Simulation summary

We ran PBE+D3(BJ) on triclinic InSbTe3 in P-1, #2 and found that its density of states within about 0.2 eV of the Fermi level is 0.283 states/eV per atom. When trigonal NbTa2 in P-3m1, #164 (constrained to the NbMo2 lattice) is calculated with revPBE, the density of states within about 0.2 eV of the Fermi level is 1.283 states/eV per atom and the mean Fermi velocity is 5.191 10⁵ m/s. We ran optB88-vdW on La2MoSbS2 in P-4m2 and found that its density of states within about 0.2 eV of the Fermi level is 0.768 states/eV per atom. We ran DFT (r2SCAN) on hexagonal AgNiZn in P-62m, #189 and found that its density of states within about 0.2 eV of the Fermi level is 0.408 states/eV per atom. When orthorhombic TiNbO4 in Cmmm, #65 (-3% biaxial strain parallel to (100), zero out-of-plane strain) is calculated with DFT-PBEsol, the density of states within about 0.2 eV of the Fermi level is 0.487 states/eV per atom, the energy relative to the unstrained cell is 42.34 meV/atom and the mean in-plane stress, positive in tension is -22.16 GPa. When isoferroplatinum (Pt3Fe) is calculated with DFT-PBEsol (remark: not the ground state), the density of states within about 0.2 eV of the Fermi level is 1.173 states/eV per atom, the spin polarisation near the Fermi level is -37.38 % and the largest spin moment on one atom is 3.185 μB. Experimentally, it has an ordered moment of 3.3 μB (Cu3Au type, for Fe, 0 K, saturation moment). We ran DFT-PBE on orthorhombic CrTiS4 in Cmmm, #65 and found that its density of states within about 0.2 eV of the Fermi level is 0.415 states/eV per atom, its spin polarisation near the Fermi level is 73.63 % and its largest spin moment on one atom is 2.293 μB. We ran SCAN on KBiNb2O6 in P4/mmm and found that its density of states within about 0.2 eV of the Fermi level is 0.430 states/eV per atom.